Calculated properties

W2O5 (space group C2/c, #15)
functional: PBEsol
D(E) averaged from about 0.4 eV below to about 0.4 eV above EF: 0.301 states/eV per atom

Hf3TiS5Se3 (space group P3m1, #156)
functional: rev-vdW-DF2
D(E) averaged from about 0.4 eV below to about 0.4 eV above EF: 0.172 states/eV per atom

ScNiNO (space group Pmmm, #47)
functional: PBEsol
D(E) averaged from about 0.4 eV below to about 0.4 eV above EF: 0.341 states/eV per atom
highest spin magnetic moment among all atomic sites: 1.110 Bohr magnetons

Ni3PdPt4Pb4 (space group I4mm)
functional: TM
D(E) averaged from about 0.4 eV below to about 0.4 eV above EF: 0.782 states/eV per atom

HfZr5C3N3 (space group Cm, #8)
functional: LDA
D(E) averaged from about 0.4 eV below to about 0.4 eV above EF: 0.304 states/eV per atom

Hf2TiVO8 (space group Pmm2, #25), at 3 GPa
functional: SCAN
D(E) averaged from about 0.4 eV below to about 0.4 eV above EF: 0.122 states/eV per atom
spin polarisation in the vicinity of the Fermi level: 99.03 %
highest spin magnetic moment among all atomic sites: 1.020 Bohr magnetons

TaW3Se8 (space group P-6m2, #187), -0.8% biaxial strain in the (0001) plane
functional: r2SCAN
D(E) averaged from about 0.4 eV below to about 0.4 eV above EF: 0.215 states/eV per atom

MoSn3S6Se2 (space group C2/m), at 3 GPa
functional: MVS
D(E) averaged from about 0.4 eV below to about 0.4 eV above EF: 0.473 states/eV per atom

Co3RuNi4Si4 (space group P-1, #2), +2% biaxial strain in the (100) plane
functional: r2SCAN+SOC
D(E) averaged from about 0.4 eV below to about 0.4 eV above EF: 0.792 states/eV per atom

C12H8AgN5S3 (space group C2, #5)
functional: PBEsol+D3(BJ)
D(E) averaged from about 0.4 eV below to about 0.4 eV above EF: 0.088 states/eV per atom

GeIn4STe6 (space group P-3m1, #164)
functional: LDA
D(E) averaged from about 0.4 eV below to about 0.4 eV above EF: 0.366 states/eV per atom

VSe2 (space group P-3m1), no spin
functional: MS-PBEl
D(E) averaged from about 0.4 eV below to about 0.4 eV above EF: 0.631 states/eV per atom

Nb2Co4AlGa (space group I-4m2)
functional: OFR2
D(E) averaged from about 0.4 eV below to about 0.4 eV above EF: 0.734 states/eV per atom

HfNbZr2Ti4As4 (space group Amm2, #38)
functional: LDA
D(E) averaged from about 0.4 eV below to about 0.4 eV above EF: 0.649 states/eV per atom

WSe3 (space group P-42_1m, #113)
functional: optB88-vdW
D(E) averaged from about 0.4 eV below to about 0.4 eV above EF: 0.625 states/eV per atom

Zr8Rh2FeNi (space group P42_12, #90), -1.5% biaxial strain in the (001) plane
functional: r2SCAN
D(E) averaged from about 0.4 eV below to about 0.4 eV above EF: 1.035 states/eV per atom
ΔE vs. the undeformed cell: 7.040 meV/atom
⟨σ∥⟩ (tension positive): -4.017 GPa